First-principles data

[PW91] Cd4 Mg1 Se3 Te2 in R3m: CBM effective mass = 0.07 m_0
[WC] thortveitite-type Mg2As2O7 in C2/m, +2% uniaxial strain parallel to [100]: CBM effective mass = 0.39 m_0
[r²SCAN] Zn4Ta2O9 in P-3c1, -1% biaxial strain in the (0001) plane: CBM effective mass = 0.57 m_0
[rSCAN] In1 N2 Sc1 in P-3m1: CBM effective mass = 0.42 m_0
[LDA] Bi1 O6 Sr2 Ta1 in Pmm2: CBM effective mass = 2.22 m_0
[r2SCAN+rVV10] Al1 In1 N3 Sc1 in Cm, Cm-ordered, unlike-pair fraction 29%: CBM effective mass = 0.27 m_0
[GGA-PBEsol] pyrite-type RuS2 in Pa-3: CBM effective mass = 0.33 m_0
[GGA-PBEsol] O5 Pb1 W1 in Pm: CBM effective mass = 0.43 m_0